Calculations on Ca2AgPdZn [C2/c] with PBEsol yield an electronic DOS in a window of about ±0.4 eV centered on the Fermi energy of 0.488 states/eV per atom and an enthalpy of mixing ΔH_mix from the Immm end members Ca2Pd2Zn and Ca2Ag2Zn of 4.511 meV atom⁻¹.

With optB88-vdW, we obtain for Mg3YLu2Ir2Au [Amm2, #38] an electronic DOS in a window of about ±0.4 eV centered on the Fermi energy of 0.582 states/eV per atom.